Crystal  System  Method  Remark  Result
PhEt overlayer on Mo(111)  1.55 nm² cell, PhEt: ethylbenzene  RPBE//rev-vdW-DF2  not checked against measurements; lies above a mixture of thinner and denser layers in rev-vdW-DF2  average binding energy per adsorbate at 1.3 per nm², with negative meaning bound -0.16 eV
1,3-cyclohexadiene overlayer on ruthenium(10-11)  0.93 nm² cell, chd: 1,3-cyclohexadiene  r2SCAN+rVV10//rev-vdW-DF2  not checked against measurements  average binding energy per adsorbate at 2.2 per nm², with negative meaning bound -2.83 eV; average binding energy per adsorbate at 3.2 per nm², with negative meaning bound -2.53 eV
CH2CHCHCH2 adsorbed on Rh(211)  A = 1.07 nm²  r2SCAN+rVV10//rev-vdW-DF2  at best metastable in rev-vdW-DF2; a forced packing, past saturation; the slab's lower magnetic state isn't used  average binding energy per adsorbate at 4.7 per nm², with negative meaning bound -1.73 eV